At the B3LYP-D4/C-PCM with no outer waters level, [Hf(HPO4)2(OH)(H2O)2]⁻(aq) (pentagonal bipyramidal, singlet, ligand bound by 4 phosphoryl O, protonated at phosphoryl O ×2; ligand, in any protonation state: phosphate) shows a r_min(Hf–O_phosphoryl) of 2.170 Å, a longest hafnium–phosphoryl O bond length of 2.192 Å, a Hf–O_OH distance of 1.986 Å, a distance from Hf to the nearest coordinated water oxygen of 2.261 Å and a maximum Hf–O(water) bond length of 2.315 Å.